Calculations on an interstitial O atom near the interface of Al2SiO5 with GaN(0001) (4.6 Å into the amorphous Al2SiO5 from interface 2, the N face, (000-1), of GaN against Al2SiO5, bonded to 2 Al + 1 O at charge 0, bonded to 2 Al at charge -2, Fermi level at the VBM of GaN, against O2 molecules) with HISS (remark: one site in one model; its depth differs with its charge; not checked against measurements) yield a formation energy of the defect with charge q = -1 of 2.77 eV.
With r2SCAN, we obtain for the Mg_{Hf}–Ti_{Hf} center in monoclinic HfO2 (charge -2, atom: Mg with 7 O at 2.07 to 2.49 Å, part of the defect) a QTAIM atomic charge of Mg in the ground state of 1.71 e.
Calculations on Zr on Al's site next to a vacancy of Al in wurtzite AlN (space group P63mc) (charge 0, spin 1, about Cs symmetry, nucleus: Al with 4 N at 1.87 to 1.89 Å, 1.87 Å from the atom with the most spin, mean of 2 alike, the higher in isotropic coupling's size of 2 such) with HSE06 yield an aluminum-27 nuclear quadrupole coupling eQV_zz/h of 3.01 MHz, a quadrupole asymmetry parameter of 0.80, an atomic spin population (Voronoi partitioning) of 0.000 electrons, a N_s↑ − N_s↓ in the atom's PAW sphere of -0.003 electrons, a spin-up minus spin-down p occupation in the atom's PAW sphere of -0.005 electrons and a d-projected spin magnetization within the atom's PAW sphere of 0.004 electrons.
With r2SCAN on HSE06 geometries, we obtain for interstitial Mo in wurtzite GaN (space group P63mc) (charge +1, spin 1/2, about C3v symmetry, nucleus: Ga with 4 N at 1.92 to 2.00 Å and 1 Mo at 2.69 Å, 2.69 Å from the atom with the most spin, mean of 3 alike) (remark: the sign means little, as η is near 1) a C_Q(⁶⁹Ga) of -14.8 MHz.
With r2SCAN+rVV10, we obtain for a surface Cu atom (bonded to 8 Cu, and to O of the adsorbate; 0.1 Å above the adsorbate-free surface's top heavy atom; one of 2 alike) beside intact adsorbed hexafluoroacetylacetone (enol) on bare Cu(100) surface (coverage 0.99 per nm²) a shortest Cu–Cu bond of 2.47 angstrom, an upper end of the Cu–Cu bond-length range of 2.64 angstrom and a Cu–O(ads) bond length of 2.08 angstrom.
Calculations on an O atom (bonded to 2 Si at 1.60 to 1.62 Å with an angle of 149°; 4.3 Å from the defect's centre; 4.2 Å into the amorphous SiO2 from the other interface) at interstitial H (charge -1; 5.3 Å into the amorphous SiO2 from the interface) in a stack of SiO2 on Si(001) with in-plane ε_xx = ε_yy = +1.5% (tensile) with r2SCAN ΔSCF on HSE06 geometries (remark: atoms' shifts narrowly missed their lab check; one small model of the interface) yield an O 1s core-electron binding energy shift (ΔCEBE), zeroed at the interior average of the amorphous SiO2 film without the defect of -0.78 eV.
With LAK with a full core hole on r2SCAN geometries, we obtain for an O atom (neighbours Ga at 1.84 Å (which has 4 O), In at 2.09 Å (5 O), Ga at 2.19 Å (5 O)) in amorphous ternary oxide containing indium and gallium in a mole ratio of 1 to 1 (defect-free, quenched sample 8, 1 eV broadening, energy scale calibrated to ZnO's measured peak) (remark: not checked against measurements; a learned potential made the glass) a maximum cross-section σ_max of the 1st of 5 O K-edge absorption peaks of 1.02 Mb, a maximum cross-section σ_max of O K-edge absorption peak 2 of 5 of 0.63 Mb, a σ_peak (O K-edge XAS, peak 3 of 5) of 0.62 Mb, an O K-edge NEXAFS peak height (absolute cross section, 4th of 5 peaks) of 0.69 Mb and an O K-edge NEXAFS peak height (absolute cross section, 5th of 5 peaks) of 0.51 Mb.
With DD-RSH-CAM, we obtain for the point defect Ag_{Ga} in monoclinic GaAl7N8 (space group Cm) (an ordered alloy) a nearest-neighbour Ag–N distance, charge state +4 of 2.14 angstrom, an Ag dopant offset from the lattice site at q = +4 of 0.74 angstrom, a nearest-neighbour Ag–N distance, charge state +1 of 2.15 angstrom, an Ag dopant offset from the lattice site at q = +1 of 0.00 angstrom, a nearest-neighbour Ag–N distance, charge state 0 of 2.13 angstrom and an Ag dopant offset from the lattice site at q = 0 of 0.08 angstrom.
Calculations on the B_{Ge}–N_{Ge} center in α-Ge (net spin 2 μB at charge -2 and 1 μB at charge -3) with HSE06 (remark: one charge is never the lowest (negative U); the spin is unsure; a lower electronic state was found; it has rearranged away from the named sites; the pair isn't bound at some charges; such values missed their lab check) yield a full width at half maximum of the emission band at 0 K for hole capture at charge -3 of 0.13 eV.
With harmonic transition-state theory on optB88-vdW//rev-vdW-DF2, we obtain for the reaction AlH3(N(CH3)3)* → AlH3* + N(CH3)3* on Rh(111) precovered with 1.9 acac per nm² (1.57 nm² cell, acac: acetylacetonate) (remark: the same calculation in rev-vdW-DF2 missed its lab check on clean surfaces' barriers; it may split as it lands; the barrier may be too high, as the path starts above the reactants' lowest state; only an estimate, as no saddle converged; may be too fast, as any rise to the separated fragments isn't counted) a log10(k_f/s⁻¹) at 200 °C of -10.4, a log10(k_f/s⁻¹) at 300 °C of -6.3 and a log10(k_f/s⁻¹) at 400 °C of -3.4.
With HSE06 on r2SCAN geometries, we obtain for an In atom (neighbours O at 2.01, 2.05, 2.05 and 2.14 Å; nearest metal Ga at 3.25 Å; 2.36 Å from the defect) at an O vacancy (charge +2; the missing O was bonded to 3 In; nearest metals In at 2.2 Å, In at 2.4 Å, In at 2.7 Å, Ga at 2.8 Å and Zn at 3.3 Å) in amorphous In-Ga-Zn oxide (In:Ga:Zn = 2:3:1) (remark: such values missed their lab check, which had only other elements; a learned potential made the glass) a ¹¹⁵In nuclear quadrupole coupling constant (C_Q) of 315 MHz and a η (EFG) of 0.41.
With ωB97X-D3(BJ), we obtain for the transition state of the gas-phase ligand exchange TaI5 + BCl3 → TaClI4 + BCl2I (singlet path, step 2 of 2) a d(Ta–I) for the bond broken by the reaction of 2.96 angstrom, a bond order (Mayer) of the Ta–I bond broken on going from reactants to products of 0.54, a d(B–Cl) for the bond broken by the reaction of 2.45 angstrom, a bond order (Mayer) of the B–Cl bond broken on going from reactants to products of 0.30, a d(Ta–Cl) for the bond formed by the reaction of 2.40 angstrom and a tantalum-chlorine bond order from Mayer analysis for the bond that the reaction forms of 0.88.
Calculations on the Cl_{O}–Li_{Ga} center in monoclinic Ga2O3 (charge +1, spin 1, on the Ga site with 4 O at a mean 1.84 Å and the O site with 3 Ga at a mean 1.91 Å, about Cs symmetry, nucleus: Ga with 4 O at 1.81 to 1.86 Å, 3.26 Å from the atom with the most spin) with HSE06 (remark: the isotropic part lacks core polarization) yield a principal value of A(⁶⁹Ga) closest to zero of -21.5 MHz, a ⁶⁹Ga principal hyperfine coupling constant (second largest in magnitude) of -22.7 MHz and a largest-magnitude principal value of the ⁶⁹Ga hyperfine tensor of -22.9 MHz.
Calculations on an O atom (in CH4AlO; bonded to H and Al, and to La of the surface; accepting 2 H bonds from O) of the adsorbed product of the step O-AlMe2* + H2O → O-AlMe(OH)* + CH4 (earlier: AlMe3 monomer binds at O-H and loses Me as CH4) on hydroxylated (0001) surface of hexagonal La2O3 with 10.0 OH groups per nm² (coverage 0.83 per nm²) with r2SCAN ΔSCF on r2SCAN+rVV10 geometries (remark: its lab check passed, but had no case like this; one of several forms of this termination; the surface is metastable, as it has a lower form; the substrate's O line converged slowly; the product may have lower forms) yield an initial-state O 1s chemical shift referenced to the substrate signal of 1.80 eV.
With transition-state theory on HSE06-D3(BJ)//r2SCAN+rVV10 with a CCSD(T) cluster correction, we obtain for the etch step (*N)2(*NH)SiCl + HCl(g) + H2O(g) → (*N)2SiCl2···*NH2 + H2O(g) (HCl adding across the Si-N back bond (to *NH), with H2O as the proton's relay) on β-Si3N4(0001) at surface densities of 6.0 Cl nm⁻² and 6.0 NH nm⁻² (1.50 nm² cell) (remark: r2SCAN+rVV10 missed its lab check on barriers; a higher saddle may lie on the way; a lower path may exist; the products lie above the transition state) a log10 of the rate constant in s⁻¹ for reaction from the adsorbed state at 25 °C of -29.8, a log10 of the rate constant in s⁻¹ for reaction from the adsorbed state at 250 °C of -13.4 and a log10 of the rate constant in s⁻¹ for reaction from the adsorbed state at 600 °C of -4.9.
With r2SCAN-D4/SMD//B3LYP-D4, we obtain for the aqueous cleavage of the Si-O bond of Si(CH=CH2)(CH3)2-OSiH3 (a cluster model of a silylated oxide or low-k film) by F⁻ (3 further explicit waters, etchant at 1 mol/L, associative path) (remark: this method missed its lab check) an overall free-energy barrier ΔG‡ (25 °C, largest climb from the reactants or any earlier minimum) of 84.7 kJ mol⁻¹ and a decadic logarithm of the Eyring–Polanyi rate per bond in s⁻¹ at 25 °C with etchant at 1 mol dm⁻³ of -2.0.